| formula | system | functional | remark | result |
|---|---|---|---|---|
| α-cristobalite SiO2(101) with 4.9 single Si-OH groups per nm² | reaction O-WF5* + NH3 → O-WF4(NH2)* + HF (co-reactant's ligand exchange; following O-H* + WF6 → O-WF5* + HF; the grafted W is bonded to one O of the surface), 1.63 nm² simulation cell | transition-state theory on HSE06-D3(BJ)//r²SCAN+rVV10 | r2SCAN+rVV10 missed its lab check on barriers; a higher saddle may lie on the way; a lower path may exist; the products lie above the transition state | log10(k/s⁻¹) from the adsorbed state at 300 °C 3.8; log10(k/s⁻¹) from the adsorbed state at 400 °C 5.1 |
| surface reaction SiCl2OC(CH3)(CHC(CH3)(O))(ads) → acac(ads) + SiCl2(ads) on CoSi2(111) with Si termination | acac: acetylacetonate | harmonic transition-state theory on optB88-vdW//rev-vdW-DF2 | the same calculation in rev-vdW-DF2 missed its lab check on barriers | lg(k_fwd/s⁻¹) at 200 °C 9.4; lg(k_fwd/s⁻¹) at 300 °C 10.3; lg(k_fwd/s⁻¹) at 400 °C 11.0; log10(k_rev/s⁻¹) at 300 °C, per site at unit coverages 11.5 |